First-principles data

1. Ti8Hg in #139: DFT (PBEsol) bulk modulus B 118 GPa